First-principles data

[harmonic transition-state theory on r2SCAN+rVV10//rev-vdW-DF2] the reaction Ta(CH3)3Cl2* + SiI3* → Ta(CH3)3Cl* + SiClI3* on Si-terminated TaSi2(10-12) (remark: the same calculation in rev-vdW-DF2 missed its lab check on barriers): log10 of the site-normalized forward rate constant in s⁻¹ at unit coverages, 200 °C = -8.1, log10 of the site-normalized forward rate constant in s⁻¹ at unit coverages, 300 °C = -4.4, log10 of the site-normalized forward rate constant in s⁻¹ at unit coverages, 400 °C = -1.7, common logarithm of the rate constant of the back reaction in s⁻¹ per site, at 300 °C and unit coverages = 3.7
[DFT-r2SCAN] amorphous-phase In2O3, In atom (bonded to 6 O; 3.82 Å from the defect) at interstitial H (charge +1; as a hydroxyl; nearest metals In at 2.5 Å, In at 2.6 Å, In at 2.9 Å, In at 3.1 Å and In at 3.3 Å) (remark: not checked against measurements; a learned potential made the glass; the structure isn't a minimum in HSE06; without the cell's charged background, about 0.2 eV higher per unit of positive charge; with the core hole its sign may differ): initial-state In 1s core-level binding energy shift relative to the In average in the defect-free film = -0.08 eV, ΔEB(In 1s, initial state) with respect to the same site in the defect-free cell = -0.08 eV
[optB88-vdW//rev-vdW-DF2] the reaction Ta((CH3)3CNH)(NH3)* → Ta(NH3)* + (CH3)3CNH* on N-terminated ε-TaN(10-11) (remark: this method puts whole depositions too far uphill): ΔEr (each adsorbed species calculated separately) = 0.00 eV
[DFT-r2SCAN] Sn-substituted InP (F-43m, In-site dopant fraction 6.25%, dopant concentration 1.2×10²¹ cm⁻³), neutral impurity centers of point symmetry -43m, periodically repeated, lattice vectors from the r2SCAN+rVV10 pristine crystal (remark: not checked against measurements): ⟨dNN⟩ around Sn = 2.589 Å, distance of Sn from the ideal lattice position = 0.00 Å, average nearest-neighbor distance of the replaced atom in the undoped crystal = 2.549 Å
[harmonic transition-state theory on r2SCAN+rVV10//rev-vdW-DF2] the reaction SiH3SiH2* → SiH3* + SiH2* on Si-terminated MnP-type RhSi(011) (axes b < a < c) (remark: the same calculation in rev-vdW-DF2 missed its lab check on barriers; an adsorbate has partly split; the saddle has no imaginary mode on a rigid slab; the saddle is mainly another motion than the bond's breaking): log10(k1/s⁻¹), forward step, T = 200 °C = 7.5, log10(k1/s⁻¹), forward step, T = 300 °C = 8.4, log10(k1/s⁻¹), forward step, T = 400 °C = 9.1
[HSE06 on r2SCAN geometries] silicon (No. 227), primary knock-on silicon atom, 4-fold coordinated by Si, 144 atoms in the cell, 0 K, knock-on direction ≈3° from [210] and 38° from an outward bond vector, Si atom 3.6 Å ahead and 1.4 Å off that line, one run with recoil energy 17.2 eV (remark: not checked against measurements): max. PE over trajectory frames (perfect lattice taken as zero) = 15.15 eV
[DFT-PBEsol] HfO2 (polar orthorhombic Pca2₁) doped with Yb on 12.5% of the cation sublattice and charge-balanced by vacancies on 3.12% of O sites, cell and ions relaxed to zero stress, single Hf28Yb4O62 SQS cell, single-domain state, 1 along the long axis, 3 along P measured from the fluorite phase (remark: not checked against measurements): e33 = -0.58 C/m2, e31 = 0.10 C/m2, e32 = -0.97 C/m2, e15 = 0.26 C/m2, e24 = 0.70 C/m2
[DFT-r2SCAN] platinum dialuminide (No. 225), cubic fluorite phase, [110] tensile loading, zero lateral and shear stresses (remark: past the first instability in r2SCAN): ε_trans along [001] at ε_axial = +20% = -3.6 %, ε_trans along [001] at ε_axial = +21.2% = -2.2 %, ε_trans along [001] at ε_axial = +21.9% = -1.7 %